Computed values

Crystal, Space group, experiment, Functional, Formation energy from the elements [eV/atom]
rhombohedral UBiO₄, "R3̄m, rhombohedral", -, r²SCAN+U, -2.62
orthorhombic FeO(OH) (iron(III) oxyhydroxide), "P2₁2₁2₁, orthorhombic", "FeO(OH) (goethite (α), Pnma): formation enthalpy = -559.3 kJ/mol (298 K)", r²SCAN+U, -1.47
BaGd2Se4, Fd-3m, -, r2SCAN meta-GGA, -2.15
MnF4, I41md, MnF4 (phase not stated): formation enthalpy = -1108 kJ/mol (298 K), r2SCAN meta-GGA, -2.57
tetragonal MnCs₂Cl₄F₂, "I4/mmm, tetragonal", -, r²SCAN+rVV10, -2.23
Ca3MgN, P21/m, -, r2SCAN meta-GGA, -0.53
tetragonal CdAu₃, "I4/mmm, tetragonal", -, r2SCAN meta-GGA, -0.16
cubic Al₃Ni₁₂Co₈B₆, "Fm3̄m, cubic", -, DFT (PBEsol), -0.38
orthorhombic Hf₃GeN, "Cmcm, orthorhombic", -, r²SCAN+rVV10, -1.27
NaFeIr2O8, P2/c, -, HSE06 hybrid DFT, -0.89
ZrMn6Ge5Si, P-6m2, -, r2SCAN meta-GGA, -0.32
rhombohedral Sc₂TeI₂, "R3̄m, rhombohedral", -, r²SCAN+rVV10, -1.32
tetragonal TiZrLa₂Sb₂, "P4̄m2, tetragonal", -, r2SCAN meta-GGA, -0.91
spinel CrFeZnO₄, "Imma, orthorhombic", -, r2SCAN meta-GGA, -1.96
orthorhombic Hg₃Te₂I₂, "Pmma, orthorhombic", -, r²SCAN+rVV10, -0.21
BaYCuFeO5, P4mm, -, r²SCAN+U, -2.49